Simulation summary

crystal; symmetry; method; calculated band gap [eV]
Tl2MgUTe4; P2/m; HSE06; 0.84
Li4TiIrO6; C2, #5; HSE06; 1.47